Within r²SCAN, MgHgCd₂Se₄ [I4̄2m] is found to have a magnetization M of 0.00 μ_B/atom. Within r²SCAN, ZnPt₃O₆ [Cmmm] is found to have a r2SCAN phonon thermal conductivity in the a direction at room temperature from Boltzmann transport theory of 21.76 W/(m·K), a lattice contribution to the thermal conductivity along b at room temperature (Boltzmann transport, r2SCAN meta-GGA) of 16.53 W/(m·K), a κL along c at room temperature (r2SCAN-BTE) of 27.67 W/(m·K), a MFP below which phonons contribute 50% of κ_lat at room temperature (r²SCAN, BTE) of 112.2 nm, an isotopically pure average lattice thermal conductivity at room temperature (r2SCAN, BTE) of 22.34 W/(m·K) and a 4-phonon to total scattering rate ratio for heat-carrying modes (phonon BTE, r2SCAN, 300 K) of 12.0 %.